DFT results

formula	symmetry	method	result
Al2CoFe	P4/mmm, #123	r²SCAN	average interband dielectric loss factor ε″ over the 800–2500 nm band 26
ZnC2O4N4H6	Pc, #7	HSE	calculated direct band gap 7.04 eV; calculated band gap with SOC 6.90 eV